We ran DFT-r2SCAN on Ca2RhSbO6 (P2_1/c) and found that its mean phonon frequency (Ca) is 224 cm-1, its mean phonon frequency (Rh) is 242 cm-1, its mean phonon frequency (Sb) is 241 cm-1 and its mean phonon frequency (O) is 432 cm-1.
When NaGaTe2 (I4/mcm) is calculated with r2SCAN+rVV10, the mean phonon frequency (Na) is 98 cm-1, the mean phonon frequency (Ga) is 160 cm-1 and the mean phonon frequency (Te) is 96 cm-1.